DFT results

## Tl3ThF7 (Cm)
r2SCAN shifted to the HSE06 gap results
refractive index in the long-wavelength limit: 1.73
high-frequency dielectric constant: 2.99
index of refraction n for 589 nm light: 1.76
Δn(λ → ∞): 0.042
birefringence at a wavelength of 589 nm: 0.050
Abbe value: 32

## In3ThCl7 (Cm)
r2SCAN+rVV10 shifted to the HSE06 gap results
refractive index approximately perpendicular to (001) at a wavelength of 589 nm: 2.08
refractive index at 589 nm for light polarized at 4° to a: 2.10
refractive index for 589 nm light polarised parallel to the b-axis: 2.24